Calculated properties

| compound | case | functional | remark | activation energy E<sub>a</sub> for diffusion of the defect with charge +1 between 100 and 400 °C [eV] | Arrhenius pre-exponential of the diffusivity as log10(D<sub>0</sub> in cm²/s), q = +1, T = 100–400 °C |
|---|---|---|---|---|---|
| a-InGaZnO<sub>4</sub> (cooled at 270 K/ps) with interstitial H | 168-atom cell, configuration 6 | HSE06 (relaxed in HSE06) + transition-state theory with r2SCAN prefactors | a learned potential made the glass; the activation energy is too high, to judge by measurements | 1.31 | -1.9 |